First-principles data

Within r2SCAN+rVV10, the reaction SiH3* → SiH2* + H* (decomposition of an adsorbed fragment; the group's H moves to a surface Ge atom that is three or more bonds from its site, and its Si atom bonds to a surface Ge atom that is two bonds from its site) at the two atoms of one dimer (Ge-SiH3 and Ge-H) on (001)-(2×1) surface of Si with a Ge surface layer one atom thick, clean away from the reaction site (2.36 nm² surface cell) is found to have a H-Ge distance at the transition state (a bond that the reaction forms) of 1.69 Å, a Si-Ge distance at the transition state (a bond that the reaction forms) of 3.08 Å, a Si-H distance at the transition state (a bond that the reaction breaks) of 2.16 Å and a lower bound on the transition state's imaginary frequency of 408 cm-1.